DFT results

* Ru3Pt2 [R3m]: DFT (r2SCAN) shear modulus μ 114 GPa, Young modulus 304 GPa